DFT results

| Compound | Symmetry | System | Functional | Result |
|---|---|---|---|---|
| orthorhombic Mg<sub>6</sub>CuSb | Amm2 | - | r²SCAN+SOC | DOS near E<sub>F</sub> (about ±0.4 eV) 0.304 states/eV per atom |
| rhombohedral NiFe(11-20) surface | R-3m | 6.3 Å film | MACE-MPA-0 (machine-learned potential) | γ<sub>surf</sub> 2.46 J m⁻² |